According to DFT (LDA), monoclinic CdSnO2 (Pm) (same cell size and shape as MgSnO2) has a density of states within about 0.4 eV of the Fermi level of 0.094 states/eV per atom.

According to DFT-PBE, Sn3C2Ge (Cmc21) has a density of states within about 0.4 eV of the Fermi level of 0.116 states/eV per atom.

At the DFT-PBE level, Na2IrO3 (C2/m) shows a density of states within about 0.4 eV of the Fermi level of 0.461 states/eV per atom, a spin polarisation near the Fermi level of -43.24 % and a largest spin moment on one atom of 0.625 μB. Experimentally, it has an ordered moment of 0.22 μB (for Ir, zigzag order, neutron diffraction).

According to DFT-PBE, tetragonal Sr2TiIrO6 (P4/mcc) (remark: doubtful: the average over energy may be far from the value at the Fermi level itself, and can even change the other way) has a density of states within about 0.4 eV of the Fermi level of 0.310 states/eV per atom.

According to DFT-r2SCAN, orthorhombic ReTeMoO9 (Amm2) (remark: doubtful) has a density of states within about 0.4 eV of the Fermi level of 0.041 states/eV per atom.

At the r²SCAN+D3(BJ)-ATM level, trigonal Zr3C2N (P-31m) shows a density of states within about 0.4 eV of the Fermi level of 0.292 states/eV per atom.

According to DFT-PBEsol, hexagonal Hf3Ti2Ge3 (P63/mcm) has a density of states within about 0.4 eV of the Fermi level of 0.553 states/eV per atom.

At the LAK level, orthorhombic SbB3N4 (Pmm2) (1.5 GPa) shows a density of states within about 0.4 eV of the Fermi level of 0.088 states/eV per atom.

According to DFT-PBEsol, tetragonal Mn3PtN (P-4m2) (biaxially strained by -3.6% in the (001) plane, cell otherwise fixed) has a density of states within about 0.4 eV of the Fermi level of 0.932 states/eV per atom, a largest spin moment on one atom of 2.326 μB, an energy relative to the unstrained cell of 44.64 meV/atom and a mean in-plane stress, positive in tension of -18.86 GPa.

According to DFT-PBEsol, rhombohedral RuCo2Ni2Si10 (R-3m) (biaxial ε_∥ = +1%, (0001) plane) has a density of states within about 0.4 eV of the Fermi level of 0.276 states/eV per atom, an energy relative to the unstrained cell of 2.673 meV/atom and a mean in-plane stress, positive in tension of 3.237 GPa.

According to DFT-PBE, NbTi3O8 (Cm) has a density of states within about 0.4 eV of the Fermi level of 0.329 states/eV per atom.

According to DFT-r2SCAN, monoclinic Zr2TiN3 (P21/m) (biaxial ε_∥ = -1%, (010) plane) has a density of states within about 0.4 eV of the Fermi level of 0.346 states/eV per atom.

According to DFT (LDA), orthorhombic BaMg14Ga (Amm2) (biaxially strained by +1% in the (010) plane, cell otherwise fixed) has a density of states within about 0.4 eV of the Fermi level of 0.485 states/eV per atom, an energy relative to the unstrained cell of 1.136 meV/atom and a mean in-plane stress, positive in tension of 0.709 GPa.

According to r²SCAN+SOC, monoclinic Ru2PS2Br (P21) (biaxial ε_∥ = +1.5%, (001) plane) (remark: doubtful: the average over energy may be far from the value at the Fermi level itself, and can even change the other way) has a density of states within about 0.4 eV of the Fermi level of 0.179 states/eV per atom.

At the DFT-PBE level, monoclinic La3Re2O10 (C2/m) (biaxial ε_∥ = -2.25%, (001) plane) (remark: doubtful: the average over energy may be far from the value at the Fermi level itself, and can even change the other way) shows a density of states within about 0.4 eV of the Fermi level of 0.192 states/eV per atom.

According to LAK, monoclinic Sn2GeC (Pm) has a density of states within about 0.4 eV of the Fermi level of 0.288 states/eV per atom.

At the DFT-PBEsol level, rhombohedral SrSiP (R3) (remark: doubtful: the average over energy may be far from the value at the Fermi level itself, and can even change the other way) shows a density of states within about 0.4 eV of the Fermi level of 0.408 states/eV per atom.

According to DFT-r2SCAN, Co3Ni2Si10 (C2/m) has a density of states within about 0.4 eV of the Fermi level of 0.193 states/eV per atom.

At the r²SCAN+rVV10 level, trigonal ordered Ta2.5Nb2.5N6 (P321) (remark: doubtful) shows a density of states within about 0.4 eV of the Fermi level of 0.276 states/eV per atom.

According to DFT (LDA), monoclinic Hf5N5O2 (C2/m) has a density of states within about 0.4 eV of the Fermi level of 0.126 states/eV per atom.

At the DFT (LDA) level, Ti2SSe3 (P-3m1) (P-3m1 order with 25% unlike pairs) shows a density of states within about 0.4 eV of the Fermi level of 0.331 states/eV per atom.

At the DFT-r2SCAN level, Zr2Ti2Hf3Si5 (C2) (at 6 GPa) shows a density of states within about 0.4 eV of the Fermi level of 0.605 states/eV per atom.

At the LAK level, rhombohedral Mg2LaNi9 (R-3m) shows a density of states within about 0.4 eV of the Fermi level of 0.778 states/eV per atom.

According to DFT-PBE, monoclinic Hf5NbC6 (C2/m) has a density of states within about 0.4 eV of the Fermi level of 0.185 states/eV per atom.